formula; space group; theory; energy separation between the two highest valence bands [eV]
AgBi2SbS5; Cmc21; r2SCAN+rVV10; 0.10